| Formula | Symmetry | Case | Theory | Remark | Result |
|---|---|---|---|---|---|
| NaInS2 | R-3m | arsenic on the sulfur site, 1 in 14 | DFT-PBEsol | - | total magnetic moment per cell 0.999 μB; largest on-site spin moment 0.212 μB |
| WMo3S4Se4 | Pm | neutral molybdenum on the selenium site (site 2 of 4), 24-atom cell | DFT-PBE | - | total magnetic moment per cell 2 μB; largest on-site spin moment 2.104 μB |
| Mg2Cd2SeTe3 | C2 | bismuth on the cadmium site, 1 in 8 | DFT-PBE | - | total magnetic moment per cell 1 μB; largest on-site spin moment 0.564 μB |
| Mg2SeTe | Pmn21 | antimony on the tellurium site, 1 in 8 | DFT-r2SCAN | - | total magnetic moment per cell 0.998 μB; largest on-site spin moment 0.274 μB |
| SnPt2S6 | - | Br substituting for S (next to 1 Pt and 2 Sn) in a sheet, 1 in 18 | DFT-PBEsol | - | total magnetic moment per cell 1 μB; largest on-site spin moment 0.359 μB |
| Mn5O8 | C2/m | neutral Mn interstitial, 26-atom cell | DFT-r2SCAN | - | total magnetic moment per cell 5 μB; largest on-site spin moment 3.756 μB |
| MgZnO2 | P3m1 | neutral vacant magnesium site, under +2% of biaxial strain in the (0001) plane, 36-atom cell | r2SCAN+D3(BJ) | - | total magnetic moment per cell 2 μB; largest on-site spin moment 0.303 μB |
| SnSi7 | R3 | neutral vacant tin site, 32-atom cell | B3LYP | doubtful | total magnetic moment per cell 0.000 μB |
| TiSiC2 | P3m1 | nitrogen on the carbon site (site 6 of 8), 1 in 24 | DFT-PBEsol | - | total magnetic moment per cell 1 μB; largest on-site spin moment 0.083 μB |
| BiSbSe3 | R3m | germanium on the antimony site, 1 in 7 | DFT (LDA) | doubtful | total magnetic moment per cell 0.029 μB; largest on-site spin moment 0.002 μB |
| LiNbF6 | R-3 | molybdenum on the niobium site, 1 in 4 | DFT (LDA) | doubtful: it relaxed to a cell whose proportions differ from the given one's by over 8% | total magnetic moment per cell 1 μB; largest on-site spin moment 0.722 μB |
| HfTiO4 | I-4m2 | niobium on the titanium site, 1 in 5 | r2SCAN+D3(BJ) | doubtful | total magnetic moment per cell 0.109 μB; largest on-site spin moment 0.020 μB |
| Rb3Cr2Cl9 | P63/mmc | neutral Cl vacancy (5-fold site), 28-atom cell | DFT (LDA) | - | total magnetic moment per cell 13 μB; largest on-site spin moment 3.901 μB |
| Ga3Al3As5Sb | P3m1 | neutral Al interstitial, 36-atom cell | PBE+D3 | doubtful | total magnetic moment per cell 0.151 μB; largest on-site spin moment 0.010 μB |
| NaS2 | I-42d | As substituting for S (4-fold site), 1 in 16 | DFT-PBE | - | total magnetic moment per cell 1 μB; largest on-site spin moment 0.251 μB |
| BaTiO3 | Pm | neutral O vacancy (next to 2 Ti), 30-atom cell | DFT-HSE06 | doubtful | total magnetic moment per cell 2 μB |